Simulation summary

LDA gives Si4GeSn3 [R3m] (+2% (0001) biaxial strain) a density of states within about 0.2 eV of the Fermi level of 0.150 states/eV per atom. r2SCAN+D3(BJ) gives ZnPd2Ti3 [P4mm] a density of states within about 0.2 eV of the Fermi level of 0.649 states/eV per atom, a spin polarisation near the Fermi level of 4.47 % and a largest spin moment on one atom of 0.729 μB. LDA (VWN)+SOC predicts that SnZn2Ca [Fm-3m] has a density of states within about 0.2 eV of the Fermi level of 0.257 states/eV per atom. mBEEF predicts that Si5C3 [R3m] has a density of states within about 0.2 eV of the Fermi level of 0.152 states/eV per atom. HSE06 predicts that CrMoV2 [F-43m] has a density of states within about 0.2 eV of the Fermi level of 0.756 states/eV per atom and a mean Fermi velocity of 5.628 10⁵ m/s. r2SCAN+SOC gives Al5CuAg4 [P-6m2] a density of states within about 0.2 eV of the Fermi level of 0.213 states/eV per atom. HSE06 gives InAu2 [Cmcm] (in the Li2In lattice) a density of states within about 0.2 eV of the Fermi level of 0.201 states/eV per atom. mBEEF predicts that MoPt4 [I4/m] (-0.5% biaxial strain in the (001) plane) has a density of states within about 0.2 eV of the Fermi level of 0.874 states/eV per atom, an energy relative to the unstrained cell of 1.053 meV/atom and a mean in-plane stress, positive in tension of -2.142 GPa. PBEsol+SOC predicts that Ni2BaP2 [I4/mmm] (+2.4% (001) biaxial strain) has a density of states within about 0.2 eV of the Fermi level of 0.709 states/eV per atom. r2SCAN gives Rh6TiV [P4/mmm] a density of states within about 0.2 eV of the Fermi level of 0.625 states/eV per atom. PBEsol gives Au3Ba [R-3m] a density of states within about 0.2 eV of the Fermi level of 0.310 states/eV per atom, a shear modulus (Hill average) of 20.47 GPa, a Young's modulus (Hill average) of 55.24 GPa, an elastic constant C11 of 120.6 GPa, an elastic constant C12 of 70.29 GPa and an elastic constant C13 of 29.45 GPa. PBEsol predicts that ScGd3O [Pm-3m] (+2.4% biaxial strain parallel to (001), zero out-of-plane strain) (remark: not the ground state) has a density of states within about 0.2 eV of the Fermi level of 1.137 states/eV per atom, a spin polarisation near the Fermi level of -30.81 %, a largest spin moment on one atom of 6.979 μB, an energy relative to the unstrained cell of 11.79 meV/atom and a mean in-plane stress, positive in tension of 3.226 GPa. OFR2 gives Hf2Pt3 [I4/mmm] a density of states within about 0.2 eV of the Fermi level of 0.436 states/eV per atom. TM predicts that RuNi [P4/mmm] has a density of states within about 0.2 eV of the Fermi level of 1.234 states/eV per atom and a mean Fermi velocity of 4.047 10⁵ m/s. TPSS predicts that CoNbP [P-62m] has a density of states within about 0.2 eV of the Fermi level of 0.766 states/eV per atom. TM gives SnPb [Pmna] a density of states within about 0.2 eV of the Fermi level of 0.196 states/eV per atom.